{"compound": "ScHf2Ga9", "space_group": "P4/mmm, #123", "system": "Ga_Sc^0 center, 48-atom cell, μi = μi(pure element)", "method": "HSE06", "remark": "doubtful: it includes the strain energy of another functional's geometry", "defect formation energy [eV]": 3.29}
{"compound": "Sn2Si4C3Ge3", "space_group": "P1, #1", "system": "V_C^0 center (next to 3 Si and 1 Sn), 24-atom cell, μi = μi(pure element)", "method": "r2SCAN+SOC", "remark": "doubtful: it includes the strain energy of another functional's geometry", "defect formation energy [eV]": 0.39}
{"compound": "TiSi3C4", "space_group": "Amm2", "system": "neutral Li interstitial, 64-atom cell, from the pure elements", "method": "PBEsol", "defect formation energy [eV]": 0.75}
{"compound": "In2Au4SbBi", "space_group": "I4/mmm, #139", "system": "Au_Sb^0 center, 32-atom cell, μi = μi(pure element)", "method": "r²SCAN", "defect formation energy [eV]": 0.49}
{"compound": "Cs2Hg3Se4", "space_group": "C2/m, #12", "system": "Se_Hg^0 center (next to 2 Se), 36-atom cell, μi = μi(pure element)", "method": "HSE06", "remark": "doubtful: it includes the strain energy of another functional's geometry", "defect formation energy [eV]": 1.45}
{"compound": "Ti3Nb2Al2C3", "space_group": "R-3m, #166", "system": "Ti_Al^0 center, 40-atom cell, μi = μi(pure element)", "method": "WC", "remark": "doubtful: it includes the strain energy of another functional's geometry", "defect formation energy [eV]": 1.18}
{"compound": "Sr5Au2Ga", "space_group": "Fmmm, #69", "system": "V_Ga^0 center, 32-atom cell, μi = μi(pure element)", "method": "r2SCAN+D3(BJ)-ATM", "remark": "doubtful: it includes the strain energy of another functional's geometry", "defect formation energy [eV]": 1.42}
{"compound": "CaMnNiP2", "space_group": "I-4m2, #119", "system": "V_Mn^0 center, 25-atom cell, μi = μi(pure element)", "method": "PET-OMat-S (machine-learned potential)", "defect formation energy [eV]": 0.77}